Computed values

[r²SCAN+rVV10 shifted to the HSE06 gap] Cl6 S4 Zr1 (space group P1̄, triclinic): theoretical onset above band gap = 0.03 eV, onset of direct absorption at 10 per μm = 2.41 eV, direct absorption at 589 nm = 0.00 per μm, efficiency of an ideal solar cell 0.5 μm thick by direct absorption = 17.4 %